formula & symmetry & method & total magnetic moment per atom [μ_B/atom] \\
\hline
Mo$_2$O$_{13}$P$_3$ & C2/c, #15 & r2SCAN+U & 0.1 \\